Computed values

trigonal C1 La1 Th1 (P3̄m1, No. 164) was studied in r2SCAN+rVV10, where its average volume per atom equals 24.9 A^3/atom. TbInZrS5 (Pnma) (no spin) was studied in r2SCAN+rVV10, where its average volume per atom equals 19.8 A^3/atom. monoclinic Fe1 Pb2 Sb1 (C2/m, No. 12) was studied in r2SCAN+rVV10, where its average volume per atom equals 27.1 A^3/atom. Within DFT-r2SCAN, rhombohedral Co3 Tc1 Th2 (R3̄m, No. 166) (non-spin-polarized) is found to have an average volume per atom of 16.5 A^3/atom. Within DFT-r2SCAN, triclinic B2 O6 Rh1 Y1 (P1̄, No. 2) is found to have an average volume per atom of 9.8 A^3/atom. Within r2SCAN+rVV10, Si3P4 (P-3m1) is found to have an average volume per atom of 18.9 A^3/atom. Within DFT-r2SCAN, Be9BO9N (Pmm2) is found to have an average volume per atom of 6.7 A^3/atom. monoclinic La1 O3 Sr2 (C2/m, No. 12) was studied in DFT-r2SCAN, where its average volume per atom equals 17.1 A^3/atom.